| compound | system | method | remark | result |
|---|---|---|---|---|
| Ge-alloyed polar Pca2₁ ZrO<sub>2</sub> with Ge on 6.25% of cation sites | (111) film at +2% biaxial strain, one quasi-random Zr30Ge2O64 cell, uniform polarization reversal through the tetragonal structure | PBEsol | not checked against measurements; the polar phase is strongly distorted; the tetragonal structure is distorted | polarization switching barrier 19.8 meV per formula unit; ΔE(reversed − initial), same dopant site occupancy 17.9 meV per formula unit; switched charge density along c divided by two (P<sub>s</sub>) 37.6 μC/cm² |
| F-43m phase of InP with Be-for-In substitution at 6.25% of the In positions (doping level 1.2×10²¹ cm⁻³) | periodic array of neutral dopants, at the undoped r2SCAN+rVV10 lattice, no spin-orbit coupling | r2SCAN | not checked against measurements | number of valence-band holes per acceptor 1 |
| Al<sub>2</sub>SiO<sub>5</sub> glass | reaction Si-O + NH3 → Si-NH2 + H-O of one molecule with one Si-O bond, at one 1.66 Å bond picked as typical, with the attacked Si bonded to 4 O, and the leaving O to 1 Si and 2 Al at angles of 106° and 116° to the bond | PBE0-D3(BJ) on r2SCAN+rVV10 geometries | a learned potential made the glass | calculated E<sub>g</sub>(Γ) before the molecule arrives 6.51 eV; calculated zone-centre energy gap of the cell before the neighbouring molecule reacts 6.53 eV |
| the reaction AlHF2* → AlHF* + F* on Al-terminated Al3Ti(110) | - | harmonic transition-state theory on r2SCAN+rVV10//rev-vdW-DF2 | the same calculation in rev-vdW-DF2 missed its lab check on barriers | log10 of the rate constant of the forward reaction in s⁻¹ at 200 °C 5.7; log10 of the rate constant of the forward reaction in s⁻¹ at 300 °C 7.0; log10 of the rate constant of the forward reaction in s⁻¹ at 400 °C 8.0; log10 of the reverse rate constant in s⁻¹ at 300 °C, per site at unit coverages 11.1; base-10 logarithm of the reactive sticking coefficient at 300 °C 0.0 |
| reaction 2 MoOCl3(g) + 4 HI(g) → Mo(s) + MoO2Cl2(g) + 2 I2(g) + 4 HCl(g) | - | RPBE//rev-vdW-DF2 | this method missed its lab check, putting depositions too far uphill | electronic reaction energy ΔE<sub>r</sub> 0.69 eV; Gibbs free energy of reaction at 200 °C and 1 bar partial pressure of each gas 0.58 eV; Gibbs free energy of reaction at 300 °C and 1 bar partial pressure of each gas 0.53 eV; Gibbs free energy of reaction at 400 °C and 1 bar partial pressure of each gas 0.49 eV |
| pair of neutral C and Cu atoms in vacuum | lowest electronic state found, classical scattering by the repulsive part of the potential, by centre-of-mass energy | scalar-relativistic ωB97M-V | not checked against measurements | transport cross section at 100 eV 1.87 Å²; transport cross section at 300 eV 1.08 Å²; transport cross section at 1000 eV 0.519 Å²; transport cross section at 3000 eV 0.214 Å² |
| the gas-phase ion-pair formation e⁻ + SiF → Si⁺ + F⁻ + e⁻ | - | ωB97M-V//ωB97X-D3(BJ) | not checked against measurements | 0 K thermochemical limit for the reaction 10.69 eV |
| orthorhombic-phase Hf<sub>0.5</sub>Zr<sub>0.5</sub>O<sub>2</sub> layer contacted on both sides by W(001), with oxygen added at 6.0 atoms nm⁻² | O atom (bonded to 2 W at 2.03 to 2.17 Å and 2 Zr at 2.13 to 2.20 Å; 2.4 Å from the defect's centre; 1.5 Å outside the electrode's outer plane that the polarization points towards) at interstitial H (0.4 Å outside the electrode's outer plane that the polarization points towards) in a stack | PBEsol ΔSCF on r2SCAN geometries | atoms' shifts narrowly missed their lab check; one small model of the interface; the stack has a lower, rebuilt form; the oxide's binding energies are probably too high | binding energy of the oxygen 1s core level from the Fermi energy, calibrated using one experimental line 531.08 eV |